formula; symmetry; method; remark; result; expt.
intermetallic Ca2RhPt3; R-3m; r²SCAN; -; mean atomic volume 18 A^3/atom; -
intermetallic MgTa4Rh5; P4/mmm; r²SCAN; -; "absorptive part of the interband relative permittivity at 3 eV 16; absorptive part of the interband relative permittivity at 5 eV 11"; -
thallium protactinium fluoride Tl3PaF8; Pm-3m; r²SCAN; -; "per-atom electron population of the occupied Tl(6s) states 1.9; band center ε_6s − E_VBM of occupied Tl states -1.53 eV; per-atom electron population of the occupied Tl(6p) states 0.4; band center ε_6p − E_VBM of occupied Tl states -3.03 eV; per-atom electron population of the occupied Pa(6d) states 1.3; band center ε_6d − E_VBM of occupied Pa states -3.93 eV"; -
YInGe2; P4/mmm; r²SCAN; -; "reflectance (λ = 450 nm) 64 %; reflectance (λ = 550 nm) 67 %; reflectance (λ = 633 nm) 74 %; reflectance (λ = 650 nm) 75 %"; -
HfSeS; C2/m; r²SCAN+rVV10 shifted to the HSE06 gap; -; "long-wavelength index of refraction 2.90; optical dielectric constant 8.39; real part of the complex refractive index at 589 nm 3.44; optical birefringence (λ → ∞) 0.497; Δn at 589 nm 0.840; direct absorption edge (α = 1 μm⁻¹) 1.58 eV"; HfSeS (CdI2 type, P-3m1): electronic permittivity 9.8 (in the basal plane, 298 K, infrared reflectance)
NaMgAsO4; I-4; r²SCAN; -; heat of formation -2.1 eV per atom; -
Y3Pt4Ge2; C2/m; r²SCAN; -; "hyperbolic spectral bandwidth Δ(ħω) 0.00 eV; ⟨ε2^inter⟩ (800–2500 nm) 39"; -
lanthanum palladium silver silicide La2Pd3AgSi4; P-4m2; r²SCAN; -; "main component Vzz of the EFG tensor at La 4.04 ×10²¹ V/m²; electric field gradient asymmetry η at the lanthanum nucleus 0.38; unsigned quadrupole coupling constant (QCC) of La 20.1 MHz; highest ν_NQR(La) 4.25 MHz; main component Vzz of the EFG tensor at Ag -1.76 ×10²¹ V/m²; electric field gradient asymmetry η at the silver nucleus 0.00"; -
FeAl2(PO4)3; P1; r²SCAN+U; -; heat of formation -2.7 eV per atom; -
intermetallic IrAgGa4; Cmmm; r²SCAN; -; "NN Ga–Ga separation 2.46 Å; distance between the nearest iridium and gallium atoms 2.58 Å; distance between the nearest silver and gallium atoms 2.78 Å"; -
intermetallic Sc5PdZn4; P4/mmm; r²SCAN; -; DOS at the Fermi level 0.69 per eV per atom; -
SnV2(P2O7)2; P1; r²SCAN+U; -; "size of the spin moment per vanadium atom with spin-orbit interaction included 1.53 μ_B; total ms (with SOC) 4.00 μB per formula unit"; -
Sc3Te3Se; I4132; r²SCAN+rVV10; -; "mean Sc Bader volume 11.7 Å3; mean Te Bader volume 39.3 Å3; mean Se Bader volume 31.0 Å3"; -
calcium iron platinum silicide Ca2FePt3Si4; P-4m2; r²SCAN; -; DOS at the Fermi level 0.37 per eV per atom; -
FeOF; Pmn21; r²SCAN+U; -; "electron density-of-states effective mass 17 m0; Nc at room temperature 1.7e+21 per cm³; gap to the next-higher conduction band in the same spin channel 0.06 eV; effective mass (holes) 3.0 m0; hole DOS effective mass 9.0 m0; 300 K effective density of valence-band states NV 6.8e+20 per cm³"; -
Y2SiAs; Cmcm; r²SCAN; metallic, and in good metals electrons carry most of the heat; "bulk modulus divided by modulus of rigidity 1.49; longitudinal elastic wave velocity (vl) 5.64 km/s; shear wave velocity 3.35 km/s; mean sound speed 3.71 km/s; ΘD 386 K; κph,min 0.84 W/mK"; -